DFT results

Crystal  Space group  Case  experimental value  Theory  Work function [eV]
ZrSnS2Se2  P2/m, monoclinic  2D form, 3L  -  r2SCAN+rVV10+SOC  6.36
NiAs  -  slab cut parallel to the (11-20) plane, approximately 7 Å thick  -  revPBE  4.78
Hf6CN5  C2/m, monoclinic  (100) face, thickness t = 20.3 Å  -  LDA  2.64
rhombohedral Sb  -  (0001) face, thickness t = 18.4 Å  Sb (R-3m): work function = 4.55 eV (polycrystal, preferred literature value)  PBE  4.23